Simulation summary

crystal	functional	result
RbF(100) [Fm-3m] with a Ta$_3$N$_5$(001) [Cmcm] overlayer	r2SCAN+rVV10	W$_{sep}$ 1.03 J/m2; shortest interatomic distance across the interface 2.06 Å; interface dipole potential 2.36 eV
CuGaS$_2$(110) [I-42d] with a Ga$_2$Se$_3$(010) [Cc] overlayer	r2SCAN+rVV10	W$_{sep}$ 1.26 J/m2; shortest interatomic distance across the interface 2.27 Å; interface dipole potential -0.694 eV
P63mc BeO(10-10) on I-4 BPO4(100)	r2SCAN+rVV10	W$_{sep}$ 0.394 J/m2; shortest interatomic distance across the interface 1.87 Å; interface dipole potential 1.27 eV
wurtzite-derived CdGeN$_2$	r2SCAN meta-GGA	shear modulus 76 GPa; tensile modulus 196 GPa